DFT results

Q: What does r2SCAN give for Sc₄NSe₂S in P2/m?
A: The CIE 1976 lightness is 61, the redness (a*) is 4, the b* value is 8 and the C* is 8.

Task: estimate the r2SCAN result for Sr₂Rh₄GaAs₃ (strontium rhodium gallium arsenide) in P4̄m2.
Answer: CIE 1976 lightness 78, redness (a*) -1, b* value 6 and C* 7

Task: estimate the r2SCAN result for Ni₂RhP (nickel rhodium phosphide) in Cmcm.
Answer: CIE 1976 lightness 79, redness (a*) -1, b* value 6 and C* 6

Q: What does r2SCAN give for intermetallic Nb₃V₈Mo in P3m1?
A: The CIE 1976 lightness is 84, the redness (a*) is -2, the b* value is 2 and the C* is 3.

Task: estimate the r2SCAN result for intermetallic Hf₅MnRh₄ in P4/mmm.
Answer: CIE 1976 lightness 73, redness (a*) 4, b* value 2 and C* 4

Task: estimate the r2SCAN result for intermetallic Ti₅Rh₆Zn in Immm.
Answer: CIE 1976 lightness 75, redness (a*) 0.00, b* value -4 and C* 4

Task: estimate the r2SCAN result for Nb₃Zn₃C (niobium zinc carbide) in Fd3̄m.
Answer: CIE 1976 lightness 77, redness (a*) -1, b* value 5 and C* 5

Task: estimate the r2SCAN result for Sr2MgPt in Cmcm.
Answer: CIE 1976 lightness 77, redness (a*) 6, b* value 7 and C* 9

Q: What does r2SCAN give for intermetallic TiW₂Cr in F4̄3m?
A: The CIE 1976 lightness is 80, the redness (a*) is -1, the b* value is 2 and the C* is 2.

Task: estimate the r2SCAN result for intermetallic CaSc₃Ru₂ in P4/mmm.
Answer: CIE 1976 lightness 74, redness (a*) -1, b* value 9 and C* 9

Task: estimate the r2SCAN result for intermetallic SrPdCu₄ in F4̄3m.
Answer: CIE 1976 lightness 80, redness (a*) 3, b* value 3 and C* 4

Q: What does r2SCAN give for SrLaRh2In4 in Amm2?
A: The CIE 1976 lightness is 74, the redness (a*) is 2, the b* value is -1 and the C* is 2.

Q: What does r2SCAN give for intermetallic Rh₆PdPt in C2/m?
A: The CIE 1976 lightness is 92, the redness (a*) is 0.00, the b* value is 2 and the C* is 2.

Task: estimate the r2SCAN result for YMoB₃ (yttrium molybdenum boride) in P2₁/m.
Answer: CIE 1976 lightness 75, redness (a*) -2, b* value 6 and C* 6

Q: What does r2SCAN give for intermetallic Ca₂Mg₃Ga in R3̄m?
A: The CIE 1976 lightness is 88, the redness (a*) is -2, the b* value is 13 and the C* is 13.

Task: estimate the r2SCAN result for Zr5MoRu4 in P4/mmm.
Answer: CIE 1976 lightness 78, redness (a*) 2, b* value 2 and C* 3